DFT results

## orthorhombic Mn5Co6Al in Cmmm
r2SCAN meta-GGA results
G-modulus: 126 GPa
E: 313 GPa

## orthorhombic Ni2Ge3O8 in Cmce
r2SCAN+U results
theoretical minimum direct energy gap: 2.20 eV

## monoclinic Ti4Ta2C5 in C2, nonmagnetic calculation
r2SCAN meta-GGA results
formation enthalpy: -0.95 eV/atom

## RaSi in Cmcm
r2SCAN meta-GGA results
magnetic moment per atom: 0.00 μ_B/atom